Simulation summary

Ruddlesden–Popper K2La2Ti3O10; MACE-MPA-0 (machine-learned potential); cell volume per atom 13.6 Å3/atom
TaTiN2 (Imm2), +1% biaxial strain in the (010) plane; PET-OMat-S (machine-learned potential); cell volume per atom 10.5 Å3/atom
Ag2PbGeS4 (I-4); PBEsol; cell volume per atom 24.3 Å3/atom
ordered Hf2Ga0.5Al0.5C (P-6m2); SevenNet-0 (machine-learned potential); cell volume per atom 16.8 Å3/atom